1. a-HfO2 with OH coverage of 6.7 nm⁻², Cl atom (in AlCl2; bonded to Al; accepting 2 H bonds from O) of the adsorbed product of the step O-H* + AlCl3 → O-AlCl2* + HCl, adsorbed at an areal density of 0.84/nm²: r²SCAN ΔSCF on r²SCAN+rVV10 geometries (remark: its lab check passed, but had no case like this; one small patch, and a learned potential made the glass; the product may have lower forms) Cl 2p3/2 binding energy (referenced to the vacuum level of the adsorbate-free surface, calibrated to one measured line) 203.62 eV
2. quartz (SiO2) (No. 154), Mg_Si–S_O, C1 geometry, q = +2: DFT (r2SCAN) interatomic distance d_S–O from the defect S, averaged over 2 adjacent O atoms 1.608 Å, total spin moment m_spin 0 μ_B
3. CH2CH2OH adsorbed on Mo(110) precovered with 1.7 PhEt per nm², 1.75 nm² cell, PhEt: ethylbenzene: r²SCAN+rVV10//rev-vdW-DF2 (remark: the same calculation in rev-vdW-DF2 missed its lab check on clean surfaces; the search may have missed a lower arrangement of the layer; the clean surface was searched harder than the layer; the clean surface's cell may differ in width) ΔΔE_ads vs. clean surface (positive = weaker binding) 0.33 eV
4. beta-SiC, Ag_Si, 3C polytype, charge +1, spin 1, about C3v symmetry, nucleus: Ag with 4 C at 2.13 to 2.14 Å, part of the defect, 2.13 Å from the atom with the most spin: DD-PBE0 on HSE06 geometries net spin within the atom's Voronoi cell 0.283 electrons
5. beta-Ga2O3, Be_Ga–Hf_Ga, charge +1, spin 1/2, on the Ga site with 4 O at a mean 1.84 Å and the Ga site with 6 O at a mean 2.00 Å, about C1 symmetry, nucleus: O with 1 Be at 1.61 Å and 2 Ga at 1.83 to 1.95 Å, 2.67 Å from the atom with the most spin: hybrid DFT (HSE06) isotropic hyperfine parameter a for ¹⁷O -2.68 MHz, uniaxial hyperfine constant b of the oxygen-17 nucleus (A∥ = a + 2b) -3.92 MHz, oxygen-17 quadrupole coupling constant (QCC) 5.52 MHz, asymmetry parameter η 0.43, net spin within the atom's Voronoi cell 0.020 electrons, l = 0 projected spin population in the atom's PAW sphere 0.001 electrons
6. the reaction Ru(CH2CHCH2)2(cod)* → Ru(CH2CHCH2)2* + cod* on Ru(0001) precovered with 1.9 CH2CHCH2 per nm², 1.59 nm² cell, cod: 1,5-cyclooctadiene: r²SCAN+rVV10//rev-vdW-DF2 (remark: the same calculation in rev-vdW-DF2 missed its lab check on clean surfaces' barriers; DFT didn't follow the whole path; the saddle is mainly another motion than the bond's breaking; the clean surface's value is doubtful) change in apparent activation energy relative to the clean surface, both measured from the gas phase 0.58 eV
7. a-InZnO (In:Zn = 1:3), O atom (bonded to 4 Zn; 2.87 Å from the defect) at interstitial H (charge -1; as H on metal; nearest metals Zn at 1.6 Å, In at 1.9 Å, Zn at 2.4 Å, Zn at 3.1 Å and Zn at 3.4 Å): LAK on r²SCAN geometries (remark: such values missed their lab check; a learned potential made the glass; usually not the lowest form at this charge) ¹⁷O quadrupolar coupling constant C_Q 2.90 MHz
8. a-Al2O3 with OH coverage of 7.2 nm⁻², C atom (in C12H31MoN4; bonded to 3 H and C; one of 6 alike) of reacted Mo(NtBu)2(NMe2)2 (turned into C12H31MoN4 (with H from the slab, on O)), adsorbed at an areal density of 0.45/nm²: r²SCAN on r²SCAN+rVV10 geometries (remark: one small patch, and a learned potential made the glass; the surface is metastable, as it has a lower form; other products may be lower) net Bader charge of the carbon atom in the ground state 0.06 e, Bader atomic charge q(C) in the core-hole final state, hole charge counted -1.07 e, change in adsorbate Bader electron population from the ground state to the core-hole state (overestimates electron transfer) 0.07, range of initial-state C 1s core-level shifts among like atoms (max − min) 0.39 eV
9. acetylacetone (enol) adsorbed on bare Si(111), with adatoms and rest atoms (2×2), coverage 0.65 per nm², reacted: split into C5H7O2 (on Si) and H (on Si), 1 O-H bond opened: r²SCAN+rVV10 (remark: this method missed its lab check; other products may be lower) reactive adsorption energy E_ads vs. gas-phase adsorbate (more negative = stronger binding) -2.59 eV
10. amorphous-phase As2Se3, reaction As-As + HCl → As-Cl + H-As of one molecule with one As-As bond, at one 2.48 Å bond picked as typical, with the attacked As bonded to 2 Se and 1 As, and the leaving As to 2 Se and 1 As at angles of 97° and 102° to the bond, before the molecule comes: r²SCAN+rVV10 (remark: a learned potential made the glass) QTAIM charge of the attacked As center 0.33 e, QTAIM charge of the leaving As atom 0.36 e
11. ZrSi2 (Cmcm), interstitial Mg: RPBE on r²SCAN geometries (remark: not checked against measurements) heat of solution of Mg from bulk magnesium 3.26 eV
12. the reaction CHCHCCH(O)CH2CHCC* → CHCHCCHO* + CH2CHCC* on Rh(100): RPBE//rev-vdW-DF2 (remark: not checked against measurements) reaction energy for separately adsorbed reactants and products -0.79 eV